{"compound": "orthorhombic GaAlSc6O2", "space_group": "Fmmm, orthorhombic", "method": "WC", "remark": "doubtful: it includes the strain energy of another functional's geometry", "mixing energy relative to Sc3GaO and Sc3AlO in the Pmmm structure [meV per atom]": 1.893}